compound, space group, theory, bulk modulus [GPa]
La2CuGaSb, "P4/mmm, tetragonal", DFT (PBEsol), 59